Calculated properties

With r²SCAN+U, we obtain for Ba₂CrTaO₆ in P6₃/mmc (at T = 600 K) a κL ∥ a (within one 100 nm grain) of 2.5 W/(m·K), an intragrain lattice thermal conductivity along b for a grain size of 100 nm of 2.5 W/(m·K) and a grain-interior phonon thermal conductivity parallel to c at 100 nm grain size of 2.3 W/(m·K).

With r2SCAN, we obtain for Y₆PtO₁₂ in R3̄ (at T = 300 K) a κL ∥ a (within one 100 nm grain) of 2.9 W/(m·K), an intragrain lattice thermal conductivity along b for a grain size of 100 nm of 2.9 W/(m·K) and a grain-interior phonon thermal conductivity parallel to c at 100 nm grain size of 3.3 W/(m·K).

With r2SCAN, we obtain for Mg₄Sb₂O₉ in P3̄c1 (at T = 600 K) a κL ∥ a (within one 100 nm grain) of 3.9 W/(m·K), an intragrain lattice thermal conductivity along b for a grain size of 100 nm of 3.9 W/(m·K) and a grain-interior phonon thermal conductivity parallel to c at 100 nm grain size of 3.6 W/(m·K).

With r²SCAN+rVV10, we obtain for HgCdTe2 in Cm (at 300 K) a κL ∥ a (within one 100 nm grain) of 0.44 W/(m·K), an intragrain lattice thermal conductivity along b for a grain size of 100 nm of 0.57 W/(m·K) and a grain-interior phonon thermal conductivity parallel to c at 100 nm grain size of 0.46 W/(m·K).

Calculations on Al₂GeO₄ in Ama2 (at T = 300 K) with r2SCAN yield a κL ∥ a (within one 100 nm grain) of 6.0 W/(m·K), an intragrain lattice thermal conductivity along b for a grain size of 100 nm of 5.6 W/(m·K) and a grain-interior phonon thermal conductivity parallel to c at 100 nm grain size of 8.4 W/(m·K).

With r2SCAN, we obtain for SrMg2FeH8 in P-3m1 (at 300 K) a κL ∥ a (within one 100 nm grain) of 6.0 W/(m·K), an intragrain lattice thermal conductivity along b for a grain size of 100 nm of 6.0 W/(m·K) and a grain-interior phonon thermal conductivity parallel to c at 100 nm grain size of 2.8 W/(m·K).

With r²SCAN+rVV10, we obtain for ordered ZnTe₀.₅Se₀.₅ in Cm (at T = 600 K) a κL ∥ a (within one 100 nm grain) of 2.7 W/(m·K), an intragrain lattice thermal conductivity along b for a grain size of 100 nm of 3.2 W/(m·K) and a grain-interior phonon thermal conductivity parallel to c at 100 nm grain size of 2.9 W/(m·K).

Calculations on Sc₂CrVO₆ in R3 (at T = 600 K) with r²SCAN+U yield a κL ∥ a (within one 100 nm grain) of 5.5 W/(m·K), an intragrain lattice thermal conductivity along b for a grain size of 100 nm of 5.5 W/(m·K) and a grain-interior phonon thermal conductivity parallel to c at 100 nm grain size of 4.8 W/(m·K).